Computed values

* orthorhombic ordered Zr0.5Ti0.5Si2 (100) (#51), slab thickness = 3.6 Å: r2SCAN+D3(BJ) theoretical band gap 0.0 eV
* cubic La6CSb2 (111) (#225), slab thickness = 17.3 Å: r2SCAN+D3(BJ) theoretical band gap 0.0 eV
* monoclinic ZnPtSr2 (100) (#11), slab thickness = 17.3 Å: HISS theoretical band gap 0.0 eV
* monoclinic Ga3AlIn2P6 (#8): r2SCAN theoretical band gap 0.8 eV
* Mg3Zn2Sn (P4/mmm): HSE06 theoretical band gap 0.0 eV
* monoclinic CuNi2 (#15): HSEsol theoretical band gap 0.0 eV
* tetragonal ZnNb2Hf2 (110) (#139), slab thickness = 9.4 Å: HSE06 theoretical band gap 0.0 eV
* triclinic BiSbAsP (#1): MS-PBEl theoretical band gap 0.0 eV
* La2Ni2Sn (P4/mbm), (100) surface, 7.5 Å film: HSE06 theoretical band gap 0.0 eV
* Au6Ag5Sn, (010) film, about 9 Å thick ({11-20} on the underlying hexagonal axes), with Pd for the outermost Ag: HSE12 theoretical band gap 0.0 eV
* monoclinic Sn2Ti2ZrSe10 (#12), ultrathin sheet, N = 2 layers: HSE06+D3(BJ) theoretical band gap 0.8 eV
* tetragonal CoIr (001) (#141), slab thickness = 5.6 Å: HSE06 theoretical band gap 0.0 eV
* orthorhombic La7Sr (010) (#71), slab thickness = 11.4 Å: r2SCAN+SOC theoretical band gap 0.0 eV
* tetragonal Ir8Hf (110) (#139), slab thickness = 11.6 Å: HSE06 theoretical band gap 0.0 eV
* monoclinic PtFe (100) (#12), slab thickness = 8.6 Å: PBEsol+DMFT theoretical band gap 0.0 eV; vs observed: bulk PtFe (P4/mmm): band gap 0 eV (metallic, no gap)
* monoclinic W3Si5Ge (#5): PBEsol theoretical band gap 0.0 eV
* monoclinic Bi4Sc2Ba3 (#12): HSEsol theoretical band gap 0.8 eV
* trigonal ordered Cs0.5Na2.5Bi (11-20) (#156), slab thickness = 10.9 Å: LDA (remark: doubtful: the gap is so narrow that the bands may be crossed or inverted) theoretical band gap 0.1 eV
* O'3-NiNaO2 (100), slab thickness = 10.0 Å: PBEsol theoretical band gap 0.0 eV
* ZrTa2WC4, (11-20) film, about 8 Å thick: MS-PBEl theoretical band gap 0.0 eV
* CaHgO2 (R-3m), (11-20) surface, 3.6 Å film: HSE06 theoretical band gap 4.5 eV
* tetragonal CuAu3 (#139): r2SCAN theoretical band gap 0.0 eV; vs observed: CuAu3 (ordered L1_2, Pm-3m): band gap 0 eV (metallic, no gap)
* monoclinic GeSnSTe (#8): HSE06 (remark: doubtful: the result may have an error that comes from the set-up or the analysis) theoretical band gap 0.4 eV
* rhombohedral Al4NiCo2 (#160): PBEsol+DMFT theoretical band gap 0.0 eV